Computed values

When Co1 Mn1 in Pmmn, #59 (on the lattice of MnIr) is calculated with GGA-PBEsol, the net spin moment is 0.4 μB per atom.

We ran HSEsol on Al1 Ni3 Pt4 in I4/mmm, #139 and found that its net spin moment is 0.5 μB per atom.

When Co5 Mn1 Pt2 in I4/mmm, #139 is calculated with WC, the net spin moment is 1.6 μB per atom.

When 1T-VS2 is calculated with HSE12, the net spin moment is 0.3 μB per atom.

We ran DFT-LDA on As2 Co1 Mn1 Sr1 in F222, #22 and found that its net spin moment is 0.0 μB per atom.

We ran HISS on Ag3 Co2 in R-3m, #166 (remark: doubtful: it relaxed to a cell whose proportions differ from the given one's by over 8%) and found that its net spin moment is 0.8 μB per atom.

We ran rMS-RPBEl on MoVSe4 in P-6m2 and found that its net spin moment is 0.2 μB per atom.

When Fe4 Ga3 in I4/mmm, #139 is calculated with HSE06 hybrid DFT, the net spin moment is 1.6 μB per atom.

We ran HSE06 hybrid DFT on Cl6 K1 Mn1 Sc1 in P312, #149 and found that its net spin moment is 0.6 μB per atom.

When Ta2NbCo6Ga3 in Immm is calculated with HSE06 hybrid DFT, the net spin moment is 0.5 μB per atom.

When MnPd5 in P-62m (+4.5% shear strain between [1-100] and [11-20]) is calculated with vdW-DF2 (remark: not the ground state), the net spin moment is 0.8 μB per atom.

When Fe1 In1 Rh2 in R-3m, #166 (+2% biaxial strain in the (0001) plane) is calculated with GGA-PBEsol (remark: not the ground state), the net spin moment is 0.0 μB per atom.

We ran DFT-LDA on rutile VO2 in P42/mnm (at 10 GPa) and found that its net spin moment is 0.3 μB per atom.

When V2O2IBr3 in P1 is calculated with TM, the net spin moment is 0.2 μB per atom.

We ran HSEsol on Eu1 La1 Po2 in P4/mmm, #123 and found that its net spin moment is 1.8 μB per atom.

We ran rVV10 on Fe2 Pd5 Pt1 in I4/mmm, #139 and found that its net spin moment is 1.1 μB per atom.

When Al1 Mn1 Pt1 Rh1 in F-43m, #216 (on the lattice of MnCoPtAl) is calculated with r2SCAN meta-GGA, the net spin moment is 1.2 μB per atom.

We ran SCAN+rVV10 on Co1 F6 Pt1 in R-3, #148 (at 3 GPa) and found that its net spin moment is 0.4 μB per atom.

We ran LDA+U on F4 Fe1 Li1 in Cmmm, #65 and found that its net spin moment is 0.0 μB per atom.

When τ-MnAl in P4/mmm (-2.4% biaxial strain in the (110) plane, other dimensions held) is calculated with r2SCAN meta-GGA, the net spin moment is 1.3 μB per atom.

When Al2 Co3 V1 in P4/mmm, #123 is calculated with MS2, the net spin moment is 0.4 μB per atom.

We ran r2SCAN meta-GGA on Co1 O2 Se2 Sr2 Zn1 in P3m1, #156 (-1.5% uniaxial strain along [11-20], other dimensions held) (remark: not the ground state) and found that its net spin moment is 0.4 μB per atom.

We ran LAK on Fe3 Mn5 in R32, #155 and found that its net spin moment is 3.2 μB per atom.

We ran r2SCAN meta-GGA on Cr1 Fe4 in I4/mmm, #139 (remark: doubtful) and found that its net spin moment is 1.6 μB per atom.

We ran r2SCAN meta-GGA on O5 Pr2 S2 Sn2 in I4/mmm, #139 (on the lattice of Pr2Ti2O5S2) and found that its net spin moment is 0.4 μB per atom.

We ran PBEsol+SOC on FeN2 in Pnnm (on the lattice of RuN2) and found that its net spin moment is 0.5 μB per atom.

We ran HSE06 hybrid DFT on Fe1 Ge1 Rh1 Ru1 in F-43m, #216 and found that its net spin moment is 1.2 μB per atom.

When MgMnSi in P4/nmm is calculated with DFT-LDA (remark: not the ground state), the net spin moment is 0.6 μB per atom.

When F6 Ni1 Sn1 in R-3, #148 (at 5 GPa) is calculated with PBEsol+SOC, the net spin moment is 0.2 μB per atom.

We ran optB88-vdW on Co1 Fe1 Si1 W1 in F-43m, #216 and found that its net spin moment is 0.6 μB per atom.

We ran WC on Ca1 Cu1 F6 in R-3, #148 (+0.8% biaxial strain in the (0001) plane) and found that its net spin moment is 0.1 μB per atom.

We ran PBEsol+SOC on MnO in F-43m and found that its net spin moment is 2.5 μB per atom.